Simulation summary

ordered Be2ZnSe2.5Te0.5 (#156), (0001) biaxial strain, ε = -0.5%; DFT (PBEsol); volume: 19.5 A^3/atom
FeGePb (#57); PBEsol+DMFT; maximum long-time d-shell magnetic moment in the paramagnetic phase: 1.626 Bohr magnetons; instantaneous d-shell moment (maximum over sites): 2.252 Bohr magnetons; quasiparticle mass renormalisation: 4.046
AlGaTe3 (#25); HSE06 hybrid DFT; computed minimum direct energy gap: 1.195 eV; harmonic mean of the directional hole effective masses: 0.597 m0
Au4Ca3Sc (#123); r2SCAN meta-GGA; volume: 22.4 A^3/atom
Cd7Cu (#69); DFT (PBEsol); compression modulus: 62 GPa
CrO4Zn2 (#15); r2SCAN meta-GGA; magnetic moment: 0.29 Bohr magnetons per atom
SrMg2As2O8 (R-3); DFT (PBEsol); conduction-band effective mass: 0.41 m0
Au2ZnO4 (Fd-3m); r2SCAN meta-GGA; volume: 12.9 A^3/atom
Pt4W (#87), (110) biaxial strain, ε = +2.4%; EAM (force field); energy difference ΔE with respect to the unstrained lattice: 7.292 meV per atom; mean biaxial stress (tension positive): 2.566 GPa
CCsN5O2 (#9); SevenNet-0 (machine-learned potential) (remark: without LO-TO splitting); top zone-centre optical mode: 1408 1/cm
CrMg3O6 (#146); LDA+U; computed band gap Eg: 0.99 eV
CrN5Ti2Zr2 (#8), UUD spin structure; r2SCAN meta-GGA; magnetic moment: 0.08 Bohr magnetons per atom
CaCu3Te4 (#215); SevenNet-l3i5 (machine-learned potential); compression modulus: 40 GPa
Cu3Sn (#139); HSE06 hybrid DFT; ΔEf: -0.02 eV atom⁻¹ [observed: Cu3Sn (phase not stated): formation enthalpy -8 kcal/mol (298 K)]
H4SrTi (#166); HSE06 hybrid DFT; C33: 184.8 GPa; C44: 53.72 GPa; ν_VRH: 0.250; isotropic aggregate VP: 6.008 km s⁻¹; shear sound speed (polycrystalline): 3.469 km s⁻¹; ΘD (elastic): 522.7 K
Co4Ni2Pd3 (#12); PET-OMat-S (machine-learned potential); compression modulus: 163 GPa
scheelite-type BaMoO4, (001) plane strained biaxially by +3%, remaining dimensions unchanged; r2SCAN meta-GGA; energy difference ΔE with respect to the unstrained lattice: 11.88 meV per atom; mean biaxial stress (tension positive): 3.811 GPa
WMo15 (Pm-3m); PET-OMAD-S (machine-learned potential); lowest optical-branch frequency at the BZ center (negative for an imaginary mode): 130.9 1/cm
MnZr2 (#139); r2SCAN meta-GGA; volume: 18.4 A^3/atom
Ca2CrO3Br (P4/nmm); PBEsol+DMFT (remark: not the ground state); maximum long-time d-shell magnetic moment in the paramagnetic phase: 2.867 Bohr magnetons; instantaneous d-shell moment (maximum over sites): 3.017 Bohr magnetons
MgZrN2 (P3m1); HSE06 hybrid DFT; ΘD (elastic): 570.5 K
Na2CaGe (Fm-3m); HSE06 hybrid DFT; lowest optical-branch frequency at the BZ center (negative for an imaginary mode): 83.47 1/cm
Cl6InK4Tl (#12), (010) biaxial strain, ε = +1.5%; r2SCAN meta-GGA; energy difference ΔE with respect to the unstrained lattice: 1.382 meV per atom; mean biaxial stress (tension positive): 0.456 GPa
O (#63), initial symmetry P-1; optB88-vdW; volume: 11.4 A^3/atom